formula  symmetry  case  functional  remark  result
Sr2BiSbO4BrCl  Pm  at 8 GPa  WC  -  direction-averaged hole mass mh (harmonic mean) 1.113 m0
Tl2YBiS4  P2/m  -  DFT (LDA)  -  direction-averaged hole mass mh (harmonic mean) 0.411 m0
Cd5BeS5Se  Cm  -  GLLB-SC  -  direction-averaged hole mass mh (harmonic mean) 0.525 m0
In2AlTeSe2  Cm  -3% biaxial strain in the (001) plane  r2SCAN+D3(BJ)  -  direction-averaged hole mass mh (harmonic mean) 0.364 m0; ΔE vs. the undeformed cell 15.97 meV atom⁻¹; ⟨σ∥⟩ (tension positive) -2.932 GPa
ZnGaAlS4  I-4  under 2 GPa pressure  DFT (LDA)  -  direction-averaged hole mass mh (harmonic mean) 0.452 m0
MgSnSeTe  P6_3mc  lattice parameters set to CdSnSeTe values  DFT (LDA)  -  direction-averaged hole mass mh (harmonic mean) 0.425 m0
CdI2-type tin(IV) selenide  -  +1.5% (10-10) biaxial strain  r2SCAN+D3(BJ)  -  direction-averaged hole mass mh (harmonic mean) 1.223 m0; ΔE vs. the undeformed cell 2.450 meV atom⁻¹; ⟨σ∥⟩ (tension positive) 1.013 GPa
Hf3PtS8  P-3m1  -  vdW-DF2  -  direction-averaged hole mass mh (harmonic mean) 1.275 m0
Ge2H12B2N2  P2_1/c  -  DFT (LDA)  doubtful  direction-averaged hole mass mh (harmonic mean) 1.984 m0
ZrP2O6H2  P-3m1  +1.6% (0001) biaxial strain  rev-vdW-DF2  -  direction-averaged hole mass mh (harmonic mean) 1.921 m0; ΔE vs. the undeformed cell 3.914 meV atom⁻¹; ⟨σ∥⟩ (tension positive) 3.233 GPa
In2WO6  I-42m  -  DFT (LDA)  -  direction-averaged hole mass mh (harmonic mean) 1.512 m0; modulus of rigidity (Hill average) 47.12 GPa; isotropic Young's modulus in the Voigt–Reuss–Hill (VRH) scheme 128.8 GPa; c11 193.8 GPa; c12 155.3 GPa
C6H23N3NiO7S  P-1  -  rVV10  doubtful  direction-averaged hole mass mh (harmonic mean) 8.666 m0